Simulation summary

Crystal & Symmetry & Case & Method & Remark & Result \\
\hline
bixbyite In$_2$O$_3$ & - & phosphorus in an interstitial position (P$_{\mathrm{i}}$), using elemental reference phases for the atomic chemical potentials & HSE06 & a lower state may be missing; an unsure finite-size correction; not checked against measurements & E$_{form}$ (E$_F$ at midgap) -2.91 eV; stable charge state q at midgap E$_F$ 5 e; formation energy in the +5 charge state with the Fermi level at the valence band maximum -9.42 eV \\
molybdenite (MoS$_2$) & P6$_3$/mmc & silicon in an interstitial position (Si$_{\mathrm{i}}$), using elemental reference phases for the atomic chemical potentials & HSE06 & a lower state may be missing; not checked against measurements & E$_{form}$ (E$_F$ at midgap) 3.38 eV; stable charge state q at midgap E$_F$ 2 e; formation energy in the +2 charge state with the Fermi level at the valence band maximum 1.93 eV; formation energy in the +1 charge state with the Fermi level at the valence band maximum 2.75 eV; formation energy in the -2 charge state with the Fermi level at the valence band maximum 5.85 eV \\
CuAu-I Ga$_{0.5}$Al$_{0.5}$As & - & tellurium atom occupying an arsenic lattice site (TeAs), ordered alloy, chemical potentials referenced to the elemental phases & r2SCAN with HSE06 band edges & not checked against measurements & E$_{form}$ (E$_F$ at midgap) 0.50 eV; stable charge state q at midgap E$_F$ 1 e \\
As2Se3 & C2/m & interstitial Ni, with the pure elements as reservoirs & rev-vdW-DF2 with HSE06 band edges & a lower state may be missing; not checked against measurements & E$_{form}$ (E$_F$ at midgap) 0.41 eV; stable charge state q at midgap E$_F$ 0.00 e \\